Calculated properties

3C-SiC (F$\bar{4}$3m, #216), Li-on-C substitution, q = +1, 2 unpaired spins, Li relaxed into an interstitial-vacancy-like geometry
functional: r²SCAN
d(Li–C) for the 2 closest C neighboring Li or its starting site: 1.97 Å
lithium–carbon separation (3rd closest C atom neighbouring Li or its initial position): 1.98 Å
d(Li–Si) for the 2 closest Si neighboring Li or its starting site: 2.23 Å
lithium–silicon separation (3rd closest Si atom neighbouring Li or its initial position): 2.26 Å
Li–Si distance (4th to 5th nearest Si among the neighbors of Li and of its initial site): 2.38 Å
Li–Si distance (6th nearest Si among the neighbors of Li and of its original site): 2.39 Å